Simulation summary

1. reaction in water with NH3 and Si(OH)3(N(SiH3)2) as reactants and Si(OH)3(NH2) and SiH3(NHSiH3) as products, undissociated molecules at 1 mol/L in pure water, no explicit solvent: LC-ωPBE-D3(BJ)/SMD//B3LYP-D4 (remark: checked against only a few measurements) Gibbs energy of reaction at 25 °C 6.9 kJ/mol
2. aqueous reaction with reactants H2O2 and SiF(OH)2(OSiH3) and products SiF(OH)2(OOH) and SiH3(OH), undissociated molecules at 1 mol/L in pure water, no explicit solvent: ωB97M-V/SMD//B3LYP-D4 (remark: checked against only a few measurements) Gibbs energy of reaction at 25 °C 33.7 kJ/mol, electronic energy of reaction 35.1 kJ/mol
3. reaction in water with H2O2 and Zr(OH)3(OZr(OH)3) as reactants and Zr(OH)3(OOH) and Zr(OH)4 as products, undissociated molecules at 1 mol/L in pure water, no explicit solvent: PBE0-D3(BJ)/SMD//B3LYP-D4 (remark: checked against only a few measurements) Gibbs energy of reaction at 25 °C 6.0 kJ/mol
4. aqueous reaction with reactants SiF2(OSiH3)2 and NH2OH and products SiF2(ONH2)(OSiH3) and SiH3(OH), undissociated molecules at 1 mol/L in pure water, no explicit solvent: r2SCAN-D4/SMD//B3LYP-D4 (remark: checked against only a few measurements) Gibbs energy of reaction at 25 °C 20.4 kJ/mol
5. H3PO4 + SiF(OH)2(OSiH3) → SiF(OH)2(OP(O)(OH)2) + SiH3(OH) in water, undissociated molecules at 1 mol/L in pure water, no explicit solvent: ωB97M-V/C-PCM//B3LYP-D4 (remark: checked against only a few measurements) Gibbs energy of reaction at 25 °C 18.8 kJ/mol
6. aqueous reaction H2SO4 + Al(OH)2(OAl(OH)2(H2O))(H2O) → S(O)2(OH)(OAl(OH)2(H2O)) + Al(OH)3(H2O), undissociated molecules at 1 mol/L in pure water, no explicit solvent: ωB97M-V/SMD//B3LYP-D4 (remark: checked against only a few measurements) Gibbs energy of reaction at 25 °C -18.9 kJ/mol, electronic energy of reaction -14.0 kJ/mol
7. reaction in water with HF and Si(OH)3(OGe(OH)3) as reactants and Si(OH)4 and GeF(OH)3 as products, undissociated molecules at 1 mol/L in pure water, no explicit solvent: ωB97M-V/C-PCM//B3LYP-D4 (remark: checked against only a few measurements) Gibbs energy of reaction at 25 °C -19.1 kJ/mol
8. the aqueous reaction HF + [BF2(OH)2]⁻ → H2O + [BF3(OH)]⁻, undissociated molecules at 1 mol/L in pure water, no explicit solvent: LC-ωPBE-D3(BJ)/SMD//B3LYP-D4 (remark: ωB97M-V favors borates' fluorination far too much, to judge by measurements; the continuum hydrates HF too weakly) Gibbs energy of reaction at 25 °C -50.6 kJ/mol
9. aqueous reaction with reactants HF and GeH(OH)(SiH3)2 and products H2 and GeF(OH)(SiH3)2, undissociated molecules at 1 mol/L in pure water, no explicit solvent: ωB97M-V/SMD//B3LYP-D4 (remark: checked against only a few measurements; the continuum hydrates HF too weakly) Gibbs energy of reaction at 25 °C -47.1 kJ/mol, electronic energy of reaction -43.3 kJ/mol
10. aqueous reaction with reactants H2O2 and Ge(OH)3(OGeF3) and products GeF3(OOH) and Ge(OH)4, undissociated molecules at 1 mol/L in pure water, no explicit solvent: ωB97M-V/SMD//B3LYP-D4 (remark: checked against only a few measurements) Gibbs energy of reaction at 25 °C 24.4 kJ/mol, electronic energy of reaction 31.9 kJ/mol
11. the aqueous reaction H2O2 + GeH(OH)2(SiH3) → H2O + GeH(OH)2(OSiH3), undissociated molecules at 1 mol/L in pure water, no explicit solvent: DLPNO-CCSD(T)/CBS//B3LYP-D4 plus ωB97M-V/SMD solvation (remark: checked against only a few measurements) Gibbs energy of reaction at 25 °C -464.0 kJ/mol
12. aqueous reaction with reactants H2O and GeH2(GeH3)2 and products H2 and GeH(OH)(GeH3)2, undissociated molecules at 1 mol/L in pure water, no explicit solvent: DLPNO-CCSD(T)/CBS//B3LYP-D4 plus ωB97M-V/SMD solvation (remark: checked against only a few measurements) Gibbs energy of reaction at 25 °C 9.6 kJ/mol
13. aqueous reaction Si(OH)2(OSiH3)(CH=CH2) + HF → SiF(OH)2(CH=CH2) + SiH3(OH), undissociated molecules at 1 mol/L in pure water, no explicit solvent: ωB97M-V/C-PCM//B3LYP-D4 (remark: checked against only a few measurements) Gibbs energy of reaction at 25 °C -28.8 kJ/mol
14. aqueous reaction with reactants CH3C(O)OOH and Si(OH)(GeH3)2(SiH3) and products CH3COOH and Si(OH)(GeH3)2(OSiH3), undissociated molecules at 1 mol/L in pure water, no explicit solvent: ωB97M-V/C-PCM//B3LYP-D4 (remark: checked against only a few measurements) Gibbs energy of reaction at 25 °C -522.7 kJ/mol
15. aqueous-phase conversion of Si(OH)3(OBF(OH)) and H3PO4 into P(O)(OH)2(OBF(OH)) and Si(OH)4, undissociated molecules at 1 mol/L in pure water, no explicit solvent: ωB97M-V/C-PCM//B3LYP-D4 (remark: checked against only a few measurements) Gibbs energy of reaction at 25 °C 10.1 kJ/mol
16. the aqueous reaction H3PO4 + SiH(OH)2(NHSiH3) → SiH3(NH2) + P(O)(OH)2(OSiH(OH)2), undissociated molecules at 1 mol/L in pure water, no explicit solvent: PBE0-D3(BJ)/SMD//B3LYP-D4 (remark: checked against only a few measurements) Gibbs energy of reaction at 25 °C -27.8 kJ/mol
17. reaction in water with HF and Si(NH2)3(NHSi(OH)3) as reactants and SiF(NH2)3 and Si(OH)3(NH2) as products, undissociated molecules at 1 mol/L in pure water, no explicit solvent: DLPNO-CCSD(T)/CBS//B3LYP-D4 plus ωB97M-V/SMD solvation (remark: checked against only a few measurements; the continuum hydrates HF too weakly) Gibbs energy of reaction at 25 °C -83.1 kJ/mol
18. aqueous reaction with reactants SiF(SiH3)3 and NH3 and products HF and Si(NH2)(SiH3)3, undissociated molecules at 1 mol/L in pure water, no explicit solvent: PBE0-D3(BJ)/SMD//B3LYP-D4 (remark: checked against only a few measurements; the continuum hydrates HF too weakly) Gibbs energy of reaction at 25 °C 60.1 kJ/mol
19. aqueous reaction with reactants HF and GeH(OH)(GeH3)2 and products H2O and GeHF(GeH3)2, undissociated molecules at 1 mol/L in pure water, no explicit solvent: ωB97M-V/SMD//B3LYP-D4 (remark: checked against only a few measurements; the continuum hydrates HF too weakly) Gibbs energy of reaction at 25 °C -33.6 kJ/mol, electronic energy of reaction -41.3 kJ/mol
20. aqueous reaction with reactants H2O and SiCl(OH)3 and products HCl and Si(OH)4, undissociated molecules at 1 mol/L in pure water, no explicit solvent: DLPNO-CCSD(T)/CBS//B3LYP-D4 plus ωB97M-V/SMD solvation (remark: checked against only a few measurements) Gibbs energy of reaction at 25 °C -10.3 kJ/mol
21. aqueous reaction with reactants SiF(SiH3)3 and H2O and products HF and Si(OH)(SiH3)3, undissociated molecules at 1 mol/L in pure water, no explicit solvent: ωB97M-V/SMD//B3LYP-D4 (remark: checked against only a few measurements; the continuum hydrates HF too weakly) Gibbs energy of reaction at 25 °C 31.5 kJ/mol, electronic energy of reaction 39.8 kJ/mol
22. the aqueous reaction CH3COOH + Si(CH3)3(OSiH3) → Si(CH3)3(OC(O)(CH3)) + SiH3(OH), undissociated molecules at 1 mol/L in pure water, no explicit solvent: r2SCAN-D4/SMD//B3LYP-D4 (remark: checked against only a few measurements) Gibbs energy of reaction at 25 °C 20.1 kJ/mol
23. aqueous reaction with reactants HOCl and SiH(SiH3)3 and products HCl and Si(OH)(SiH3)3, undissociated molecules at 1 mol/L in pure water, no explicit solvent: ωB97M-V/C-PCM//B3LYP-D4 (remark: checked against only a few measurements) Gibbs energy of reaction at 25 °C -307.2 kJ/mol
24. aqueous reaction with reactants H2O and SiH2(OH)(OSiH3) and products SiH2(OH)2 and SiH3(OH), undissociated molecules at 1 mol/L in pure water, no explicit solvent: ωB97M-V/SMD//B3LYP-D4 (remark: checked against only a few measurements) Gibbs energy of reaction at 25 °C 5.0 kJ/mol, electronic energy of reaction 17.2 kJ/mol